Simulation summary

compound & symmetry & system & method & remark & result \\
\hline
cubic ordered AlSb0.125As0.875 & F-43m & oxygen incorporated on the arsenic sublattice (OAs), ordered alloy, 24g site, 4 Al neighbours at a mean 2.47 Å & DD-RSH-CAM & this method missed its lab check & highest stable charge 1 e; lowest stable charge -1 e \\
H2* → 2H* step on Ru(10-15) precovered with N,N'-dimethylacetamidinate (Me-amd) at 2.4 per nm² & - & 1.69 nm² cell, Me-amd: N,N'-dimethylacetamidinate & RPBE//rev-vdW-DF2 & an adsorbed state may be short-lived; it may split as it lands & activation barrier from the adsorbed reactant 0.69 eV \\
OH-terminated m-ZrO2(-111) (4.5 bridging OH nm⁻²) & - & N atom (bonded to 3 C, and to Zr of the surface) of intact adsorbed NEt3, θ = 0.75 nm⁻² & HSE06 ΔSCF on r²SCAN+rVV10 geometries & not checked against measurements & core-level N 1s binding-energy shift (relative to N bonded to 3 C in gaseous NEt3) -0.15 eV \\
ferroelectric orthorhombic HfO2 & - & zirconium–lanthanum complex (ZrHf–LaHf), charge 0, spin 1/2, about C1 symmetry, nucleus: Hf with 7 O at 2.03 to 2.26 Å, 4.01 Å from the atom with the most spin & r²SCAN on HSE06 geometries & a lower, rearranged state exists; the electron may be partly the host's own & net spin on the atom (in its Voronoi cell) 0.007 electrons \\
TaSi2(10-12) slab with one W atom substituted at the Ta site 1.2 Å below its Si-terminated surface & - & - & rev-vdW-DF2 & - & distance from W to the nearest Ta 3.07 Å \\
cubic TiN & Fm-3m & O adatom on the (100) surface, unreconstructed vicinal (501) surface, steps along [010], 10.5 Å terraces, one O per 8.4 Å of step, O at the step bonded to 1 step-foot Ti and 1 step-edge Ti & PBEsol & converged only to about 0.04 eV & change in the work function from the clean surface's 0.44 eV \\
subsurface interstitial F under the Mo/Si-terminated tetragonal MoSi2(110) surface & - & the most weakly bound atom of an adsorbed layer of 9.3 F atoms/nm² (5 per cell), with the others left on the surface, most stable site 2.15 to 4.3 Å deep & rev-vdW-DF2 & metastable, as a structure with a displaced host atom lies lower & vibrational frequency of F in the fixed host (lowest of three modes) 311 cm⁻¹; vibrational frequency of F in the fixed host (middle of three modes) 398 cm⁻¹; vibrational frequency of F in the fixed host (highest of three modes) 449 cm⁻¹ \\
t-phase Hf0.5Zr0.5O2 (space group P42/nmc) with 6.25 cation% Y and 6.25 cation% Ta & - & in-plane lattice fixed to the polar phase's (001) plane at -2% biaxial strain, most stable orientation of this phase, one Hf14Zr14Y2Ta2O64 special quasirandom structure & r2SCAN & the same calculation in r2SCAN+rVV10 missed its lab check; the tetragonal cell has distorted in this method & energy relative to the polar Pca21 film 18.4 meV per formula unit \\
ZrB2 & P6/mmm & Cl trapped at a vacancy of Zr & RPBE on rescaled r²SCAN geometries & not checked against measurements & log10 of the vacancies per host atom needed to trap half of the Cl (100 °C) -97.0; log10 of the vacancies per host atom needed to trap half of the Cl (400 °C) -54.4; log10 of the vacancies per host atom needed to trap half of the Cl (800 °C) -34.7 \\
the gas-phase ligand exchange Sc(CH3)2Br + Al(CH3)3 → Sc(CH3)3 + Al(CH3)2Br & - & - & collision-limit rate theory on PBE0-D3(BJ)//ωB97X-D3(BJ) & not checked against measurements; no saddle was found, and the real rate may be far lower; the pair may be trapped as a complex & log10 of an upper bound on the rate constant in cm³ molecule⁻¹ s⁻¹ (100 °C, high-pressure limit) -18.5; log10 of an upper bound on the rate constant in cm³ molecule⁻¹ s⁻¹ (200 °C, high-pressure limit) -16.4; log10 of an upper bound on the rate constant in cm³ molecule⁻¹ s⁻¹ (300 °C, high-pressure limit) -15.0; log10 of an upper bound on the rate constant in cm³ molecule⁻¹ s⁻¹ (400 °C, high-pressure limit) -14.0 \\
amorphous In-Zn-O with In:Zn = 5:1 & - & O atom (bonded to 4 In; 3.30 Å from the defect) at an O vacancy with one H 2.1 Å away (charge -1; as H on metal; the missing O was bonded to 3 In; the metals nearest to the vacant site are In at 1.7 Å, In at 1.8 Å, In at 2.2 Å, In at 3.6 Å and In at 3.9 Å) & r2SCAN & not checked against measurements; a learned potential made the glass; the structure isn't a minimum in HSE06; metals trap two of the electrons, and in HSE06 such forms are almost never as stable as charge +1; without the cell's charged background, about 0.2 eV higher per unit of positive charge; with the core hole its sign may differ & initial-state O 1s binding-energy shift (relative to its element's mean in the defect-free film) -0.10 eV; initial-state O 1s binding-energy shift (relative to the same atom without the defect) -0.16 eV \\
amorphous In-Ga-O with In:Ga = 1:5 & - & O atom (bonded to 1 In and 2 Ga at 1.85 to 2.09 Å), defect-free quenched configuration #6 & r2SCAN & such values missed their lab check; a learned potential made the glass & quadrupole coupling C_Q of ¹⁷O 5.92 MHz; field-gradient asymmetry η 0.41 \\